Simulation summary

When v_{Pt} (q = 0) in TiCoPtAl in I-4m2, tetragonal (calculated in a cell of 32 atoms) is calculated with AM05, the near-Fermi-level density of states (DOS, window half-width ≈ 0.4 eV) is 0.500 states/eV per atom.
We ran DFT-HSE06 on Sc_{Ta} (next to 2 Ag, 7 Al, 3 Cu and 4 Ta) in Ta2AgCuAl2 in Pm, monoclinic (substituted fraction x = 1/12) and found that its near-Fermi-level density of states (DOS, window half-width ≈ 0.4 eV) is 0.474 states/eV per atom.
When the (11-20) facet of ZrNiSi in P6_3mc, hexagonal (8.0 Å slab) is calculated with DFT-r2SCAN, the near-Fermi-level density of states (DOS, window half-width ≈ 0.2 eV) is 0.512 states/eV per atom.
When the (10-10) facet of Zr3Ni4Si2 in P-62m, hexagonal (21.8 Å slab) is calculated with r2SCAN+rVV10, the γ_surf is 2.5 J/m².
We ran HSEsol on the (110) facet of Fr2ScInCl6 in Fm-3m, cubic (7.7 Å slab) and found that its calculated band gap is 4.6 eV.
When paraguanajuatite (Bi2Se3) is calculated with HISS, the calculated largest energy gap near the Fermi level is 0.863 eV and the calculated highest occupied to lowest unoccupied eigenvalue gap is 0.863 eV. In experiments on it, the band gap is 0.27 eV (tetradymite, 298 K).
When Pd_{Al} in C38-type MnAlGe (substituted fraction x = 1/8) is calculated with DFT-r2SCAN, the near-Fermi-level density of states (DOS, window half-width ≈ 0.4 eV) is 0.421 states/eV per atom, the spin polarization ratio near the Fermi energy is 4.16 %, the net spin magnetic moment per cell is 19.23 μB and the maximum site-projected spin moment is 2.701 μB.
We ran HSE03 on P_{O} in cubic spinel CuRh2O4 (substituted fraction x = 1/16) and found that its net spin magnetic moment per cell is 3 μB and its maximum site-projected spin moment is 0.703 μB.
When a two-dimensional crystal of BiSb3Se4Te2 in Cm, monoclinic (number of layers: 3) is calculated with HSE03 (remark: doubtful: the result may owe much to the strain of another method's geometry), the calculated minimum vertical band gap is 0.932 eV.
We ran DFT (LDA) on the (110) facet of Ir2CoPt in P4mm, tetragonal (7.6 Å slab) (remark: doubtful: it includes the strain energy of another functional's geometry) and found that its γ_surf is 3.2 J/m².
When v_{Se} (q = 0) (site 5 of 5) in a sheet of TiSn4Se10 (calculated in a cell of 30 atoms) is calculated with DFT (LDA), the work function φ is 5.3 eV.
We ran r2SCAN0 on Mg2Ge2PSbAs2 in C2, monoclinic and found that its calculated band gap is 2.2 eV.
We ran DFT-r2SCAN on Ba2TaS2Se2 in I4/mmm, tetragonal and found that its unit-cell parameter a is 4.818 angstrom and its cell length c is 16.46 angstrom.
When InAl3P3Sb in R3m, rhombohedral is calculated with DFT-HSE06, the calculated largest energy gap near the Fermi level is 1.128 eV and the calculated highest occupied to lowest unoccupied eigenvalue gap is 1.128 eV.
When v_{Cu} (q = 0) in Ag3Cu2 in R-3m, rhombohedral (35-atom cell, Ag-rich growth conditions) is calculated with SevenNet-l3i5 (machine-learned potential), the formation enthalpy is 1.1 eV.
We ran r2SCAN+D3(BJ) on K_{i} (q = 0) in K2P3 in Fddd, orthorhombic (40-atom cell, P-rich growth conditions) and found that its formation enthalpy is 2.4 eV.
We ran DFT-HSE06 on the (100) facet of LaNiGeN in P4/nmm, tetragonal (3.8 Å slab) and found that its near-Fermi-level density of states (DOS, window half-width ≈ 0.2 eV) is 0.119 states/eV per atom.
We ran r2SCAN+D3(BJ) on a neutral S vacancy (site 6 of 7) in ZrSn3S7Se in Pm (36-atom cell) and found that its calculated largest energy gap near the Fermi level is 0.783 eV and its calculated highest occupied to lowest unoccupied eigenvalue gap is 0.783 eV.
When v_{Ti} (q = 0) (site 4 of 5) in ordered Hf0.375Ti0.625Si in Pm, monoclinic (calculated in a cell of 32 atoms) is calculated with DFT-PBEsol, the near-Fermi-level density of states (DOS, window half-width ≈ 0.4 eV) is 0.439 states/eV per atom.
We ran DFT-HSE06 on the (100) facet of Pt8Al in I4/mmm, tetragonal (12.4 Å slab) and found that its near-Fermi-level density of states (DOS, window half-width ≈ 0.2 eV) is 0.689 states/eV per atom.
We ran rVV10 on a two-dimensional crystal of V2SnPt2Se10 in Cm, monoclinic (number of layers: 1) and found that its cleavage energy is 0.5 J/m².
We ran DFT-HSE06 on v_{N} (q = 0) in Al3BN2P2 in P-4m2, tetragonal (calculated in a cell of 64 atoms) (remark: doubtful: the result may have an error that comes from the set-up or the analysis) and found that its maximum site-projected spin moment is 0.065 μB.
We ran PET-OMat-S (machine-learned potential) on KHI2 in I4/mcm, tetragonal (remark: without LO-TO splitting) and found that its highest phonon wavenumber at q = 0 (without LO–TO splitting) is 771 cm-1.
When Co3Pt4Cu in P4/mmm, tetragonal is calculated with DFT-PBEsol, the lowest zone-center optical phonon frequency (negative if imaginary) is 55.91 cm-1.
When the (11-20) facet of CaAlAsO in P6_3mc, hexagonal (9.7 Å slab) is calculated with DFT-PBEsol, the γ_surf is 0.9 J/m².
When Mg_{Tl} in HgTl2SnI4 in C2/m, monoclinic (25% Mg doping) is calculated with DFT-r2SCAN (remark: doubtful: the cells may differ in a second way, such as a distortion that only some of them made, so their differences needn't come from the stated change), the ΔV_atom/V_atom is 4.861 %.
We ran rVV10 on Sb_{Se} in BSeS in P-1, triclinic (substituted fraction x = 1/12) and found that its net spin magnetic moment per cell is 1 μB and its maximum site-projected spin moment is 0.156 μB.
When the (001) facet of Ta2WGe3Si3 in C2, monoclinic (19.8 Å slab) is calculated with DFT (LDA) (remark: doubtful: it includes the strain energy of another functional's geometry), the γ_surf is 2.2 J/m².
When a sheet of WV3Se8 is calculated with v2-sregTM, the near-Fermi-level density of states (DOS, window half-width ≈ 0.4 eV) is 0.404 states/eV per atom, the spin polarization ratio near the Fermi energy is 10.00 % and the maximum site-projected spin moment is 0.941 μB.
When Fe8Co4Si3Ge in P-43m, cubic is calculated with MACE-MPA-0 (machine-learned potential), the isotropic shear modulus μ (Hill approximation) is 93.78 GPa, the Hill Young's modulus EH is 245.9 GPa, the max. Γ phonon freq. (computed cell) is 334.9 cm-1, the energy of mixing ΔE_mix (reference states: Fe2CoGe and Fe2CoSi, both in space group F-43m) is 2.926 meV per atom, the isotropic Poisson ratio (VRH) is 0.311 and the polycrystalline longitudinal sound velocity is 6.655 km/s.
When CaRhPtGa2 in P4/nmm is calculated with r2SCAN+rVV10 (remark: doubtful), the near-Fermi-level density of states (DOS, window half-width ≈ 0.2 eV) is 0.339 states/eV per atom.
When Ar_{i} (q = 0) in Ba4Cu3O6Se in Im-3m, cubic (relative to the pure elements, supercell of 28 atoms) is calculated with r2SCAN+rVV10, the formation enthalpy is 4.1 eV.